Computed values

[PBEsol on HSE06 geometries] wurtzite GaN [P63mc], Mn on Ga's site next to a vacancy of N, charge +3, spin 2, about Cs symmetry, nucleus: Ga with 4 N at 1.92 to 1.99 Å, 3.13 Å from the atom with the most spin, mean of 2 alike (remark: the isotropic part lacks core polarization): ⁶⁹Ga isotropic hyperfine coupling = 9.61 MHz, axial hyperfine coupling constant b of ⁶⁹Ga (with A∥ = a + 2b) = 0.73 MHz
[PBEsol on HSE06 geometries] periclase (MgO), defect pair of a fluorine-on-oxygen substitution and a gallium-on-magnesium substitution, charge +1, spin 1/2, about C4v symmetry, nucleus: Ga with 5 O at 1.94 to 2.15 Å, part of the defect and with the most spin (remark: this charge is never the stable one; the isotropic part lacks core polarization): ⁶⁹Ga isotropic hyperfine coupling = 5540 MHz, axial hyperfine coupling constant b of ⁶⁹Ga (with A∥ = a + 2b) = 34.5 MHz
[HSE06] beta-Ga2O3, defect pair of an aluminum-on-gallium substitution and a lithium-on-gallium substitution, charge -1, spin 1/2, on the Ga site with 4 O at a mean 1.84 Å and the Ga site with 6 O at a mean 2.00 Å, about C1 symmetry, nucleus: Ga with 6 O at 1.93 to 2.09 Å, 2.01 Å from the atom with the most spin (remark: the isotropic part lacks core polarization): ⁶⁹Ga isotropic hyperfine coupling = -67.3 MHz, axial hyperfine coupling constant b of ⁶⁹Ga (with A∥ = a + 2b) = -0.91 MHz
[r2SCAN on HSE06 geometries] zincblende GaAs, defect pair of a zinc-on-gallium substitution and a missing arsenic atom, charge -1, spin 1/2, about Cs symmetry, nucleus: Ga with 3 As at 2.49 Å, with the most spin (remark: this charge is never the stable one; the isotropic part lacks core polarization; in a test radical the isotropic part was over 25% off the all-electron value): ⁶⁹Ga isotropic hyperfine coupling = 2103 MHz, axial hyperfine coupling constant b of ⁶⁹Ga (with A∥ = a + 2b) = 69.4 MHz